DFT results

Task: estimate the r2SCAN meta-GGA result for orthorhombic WMn2B in Cmcm.
Answer: principal EFG component Vzz at the W site 15.8 ×10²¹ V/m², EFG asymmetry parameter η at the W site 0.11, principal EFG component Vzz at the Mn site -1.83 ×10²¹ V/m², EFG asymmetry parameter η at the Mn site 0.44, magnitude of e²qQ/h at the Mn site 14.6 MHz and highest nuclear quadrupole resonance frequency of manganese 4.24 MHz

Q: What does r2SCAN+rVV10 give for orthorhombic aurous iodide in Cmme?
A: The principal EFG component Vzz at the I site is -60.7 ×10²¹ V/m², the EFG asymmetry parameter η at the I site is 0.86, the magnitude of e²qQ/h at the I site is 1010 MHz and the highest nuclear quadrupole resonance frequency of iodine is 273 MHz.

Task: estimate the r2SCAN+rVV10 result for Cs3PbNp3S8 in R-3m.
Answer: principal EFG component Vzz at the Cs site -12.4 ×10²¹ V/m², EFG asymmetry parameter η at the Cs site 0.79, magnitude of e²qQ/h at the Cs site 1.03 MHz, highest nuclear quadrupole resonance frequency of cesium 0.205 MHz, principal EFG component Vzz at the Pb site 0.43 ×10²¹ V/m² and EFG asymmetry parameter η at the Pb site 0.00

Task: estimate the r2SCAN meta-GGA result for tetragonal La2MnAgAs2O2 in P-4m2.
Answer: principal EFG component Vzz at the La site 9.78 ×10²¹ V/m², EFG asymmetry parameter η at the La site 0.09, magnitude of e²qQ/h at the La site 48.7 MHz, highest nuclear quadrupole resonance frequency of lanthanum 10.4 MHz, principal EFG component Vzz at the Mn site 0.89 ×10²¹ V/m² and EFG asymmetry parameter η at the Mn site 0.00

Task: estimate the r2SCAN meta-GGA result for La11Co4Ga9 in Cmmm.
Answer: principal EFG component Vzz at the Co site 8.78 ×10²¹ V/m², EFG asymmetry parameter η at the Co site 0.66, magnitude of e²qQ/h at the Co site 89.2 MHz and highest nuclear quadrupole resonance frequency of cobalt 18.2 MHz

Task: estimate the r2SCAN+rVV10 result for tetragonal RbCdIn2Cl5 in I4/mcm.
Answer: principal EFG component Vzz at the Rb site 0.45 ×10²¹ V/m², EFG asymmetry parameter η at the Rb site 0.00, magnitude of e²qQ/h at the Rb site 1.44 MHz, highest nuclear quadrupole resonance frequency of rubidium 0.721 MHz, principal EFG component Vzz at the Cd site -2.99 ×10²¹ V/m² and EFG asymmetry parameter η at the Cd site 0.00

Q: What does r2SCAN+rVV10 give for monoclinic AgInTeSe in Cc?
A: The principal EFG component Vzz at the Ag site is 2.26 ×10²¹ V/m², the EFG asymmetry parameter η at the Ag site is 0.57, the principal EFG component Vzz at the In site is -0.46 ×10²¹ V/m², the EFG asymmetry parameter η at the In site is 0.85, the magnitude of e²qQ/h at the In site is 8.59 MHz and the highest nuclear quadrupole resonance frequency of indium is 1.35 MHz.

Q: What does r2SCAN meta-GGA give for orthorhombic IrCuGa2 in Cmme?
A: The principal EFG component Vzz at the Cu site is 2.13 ×10²¹ V/m², the EFG asymmetry parameter η at the Cu site is 0.96, the magnitude of e²qQ/h at the Cu site is 11.3 MHz and the highest nuclear quadrupole resonance frequency of copper is 6.47 MHz.

Task: estimate the r2SCAN meta-GGA result for tetragonal U2Ir2Sn in P4/mbm.
Answer: principal EFG component Vzz at the Sn site 6.90 ×10²¹ V/m² and EFG asymmetry parameter η at the Sn site 0.00

Q: What does r2SCAN+U give for monoclinic manganese orthoarsenate in P21/c?
A: The principal EFG component Vzz at the As site is -1.79 ×10²¹ V/m², the EFG asymmetry parameter η at the As site is 0.94, the magnitude of e²qQ/h at the As site is 13.5 MHz and the highest nuclear quadrupole resonance frequency of arsenic is 7.65 MHz.

Q: What does r2SCAN meta-GGA give for Sc2Rh3Al9 in C2/c?
A: The principal EFG component Vzz at the Sc site is -0.49 ×10²¹ V/m², the EFG asymmetry parameter η at the Sc site is 0.88, the magnitude of e²qQ/h at the Sc site is 2.63 MHz and the highest nuclear quadrupole resonance frequency of scandium is 0.517 MHz.

Q: What does r2SCAN meta-GGA give for tetragonal InGa5 in P4/mmm?
A: The principal EFG component Vzz at the In site is 2.72 ×10²¹ V/m², the EFG asymmetry parameter η at the In site is 0.00, the magnitude of e²qQ/h at the In site is 50.7 MHz and the highest nuclear quadrupole resonance frequency of indium is 8.45 MHz.

Q: What does r2SCAN meta-GGA give for α-manganese monoarsenide?
A: The principal EFG component Vzz at the Mn site is -2.67 ×10²¹ V/m², the EFG asymmetry parameter η at the Mn site is 0.00, the magnitude of e²qQ/h at the Mn site is 21.3 MHz, the highest nuclear quadrupole resonance frequency of manganese is 6.39 MHz, the principal EFG component Vzz at the As site is 1.66 ×10²¹ V/m² and the EFG asymmetry parameter η at the As site is 0.00.

Q: What does r2SCAN meta-GGA give for triclinic Ag2NiGeS4 in P1?
A: The principal EFG component Vzz at the Ni site is 6.20 ×10²¹ V/m², the EFG asymmetry parameter η at the Ni site is 0.65, the magnitude of e²qQ/h at the Ni site is 24.3 MHz, the highest nuclear quadrupole resonance frequency of nickel is 13.0 MHz, the principal EFG component Vzz at the Ge site is 0.70 ×10²¹ V/m² and the EFG asymmetry parameter η at the Ge site is 0.80.

Q: What does r2SCAN meta-GGA give for tetragonal SrCa2SiO in P4/mmm?
A: The principal EFG component Vzz at the Sr site is -6.25 ×10²¹ V/m², the EFG asymmetry parameter η at the Sr site is 0.00, the magnitude of e²qQ/h at the Sr site is 46.1 MHz, the highest nuclear quadrupole resonance frequency of strontium is 7.68 MHz, the principal EFG component Vzz at the Ca site is -4.20 ×10²¹ V/m² and the EFG asymmetry parameter η at the Ca site is 0.01.

Task: estimate the r2SCAN meta-GGA result for hexagonal CaNi4C in P6/mmm.
Answer: principal EFG component Vzz at the C site -0.06 ×10²¹ V/m² and EFG asymmetry parameter η at the C site 0.00

Q: What does r2SCAN meta-GGA give for orthorhombic Ta3Al in Cmcm?
A: The principal EFG component Vzz at the Al site is -0.60 ×10²¹ V/m², the EFG asymmetry parameter η at the Al site is 0.70, the magnitude of e²qQ/h at the Al site is 2.11 MHz and the highest nuclear quadrupole resonance frequency of aluminum is 0.586 MHz.

Task: estimate the r2SCAN+U result for Ni3OF5 in Pmn21.
Answer: principal EFG component Vzz at the O site 16.5 ×10²¹ V/m², EFG asymmetry parameter η at the O site 0.14, magnitude of e²qQ/h at the O site 10.2 MHz and highest nuclear quadrupole resonance frequency of oxygen 3.05 MHz

Q: What does r2SCAN+rVV10 give for RbK2PaI8 in P2/m?
A: The principal EFG component Vzz at the Rb site is -4.72 ×10²¹ V/m², the EFG asymmetry parameter η at the Rb site is 0.20, the magnitude of e²qQ/h at the Rb site is 15.2 MHz, the highest nuclear quadrupole resonance frequency of rubidium is 7.66 MHz, the principal EFG component Vzz at the K site is 1.33 ×10²¹ V/m² and the EFG asymmetry parameter η at the K site is 0.18.

Q: What does r2SCAN meta-GGA give for tetragonal SrRu2GeP in I4mm?
A: The principal EFG component Vzz at the Sr site is -6.46 ×10²¹ V/m², the EFG asymmetry parameter η at the Sr site is 0.00, the magnitude of e²qQ/h at the Sr site is 47.7 MHz, the highest nuclear quadrupole resonance frequency of strontium is 7.95 MHz, the principal EFG component Vzz at the Ru site is 5.13 ×10²¹ V/m² and the EFG asymmetry parameter η at the Ru site is 0.21.

Q: What does r2SCAN+U give for RaCe2VO5 in Immm?
A: The principal EFG component Vzz at the Ra site is 28.5 ×10²¹ V/m², the EFG asymmetry parameter η at the Ra site is 0.66, the principal EFG component Vzz at the V site is -7.02 ×10²¹ V/m², the EFG asymmetry parameter η at the V site is 0.02, the magnitude of e²qQ/h at the V site is 8.82 MHz and the highest nuclear quadrupole resonance frequency of vanadium is 1.89 MHz.

Q: What does r2SCAN meta-GGA give for Ca4Pd3Zn in I4/mcm?
A: The principal EFG component Vzz at the Ca site is -1.39 ×10²¹ V/m², the EFG asymmetry parameter η at the Ca site is 0.05, the magnitude of e²qQ/h at the Ca site is 1.37 MHz, the highest nuclear quadrupole resonance frequency of calcium is 0.293 MHz, the principal EFG component Vzz at the Zn site is 1.42 ×10²¹ V/m² and the EFG asymmetry parameter η at the Zn site is 0.00.

Task: estimate the r2SCAN+rVV10 result for orthorhombic Fr2NaInAs2 in Ibam.
Answer: principal EFG component Vzz at the Fr site -8.41 ×10²¹ V/m², EFG asymmetry parameter η at the Fr site 0.10, principal EFG component Vzz at the Na site 0.96 ×10²¹ V/m², EFG asymmetry parameter η at the Na site 0.15, magnitude of e²qQ/h at the Na site 2.41 MHz and highest nuclear quadrupole resonance frequency of sodium 1.21 MHz

Q: What does r2SCAN meta-GGA give for tetragonal Nb4GaAl in P4/mcc?
A: The principal EFG component Vzz at the Nb site is 4.15 ×10²¹ V/m², the EFG asymmetry parameter η at the Nb site is 1, the magnitude of e²qQ/h at the Nb site is 32.1 MHz, the highest nuclear quadrupole resonance frequency of niobium is 4.90 MHz, the principal EFG component Vzz at the Ga site is 6.60 ×10²¹ V/m² and the EFG asymmetry parameter η at the Ga site is 0.00.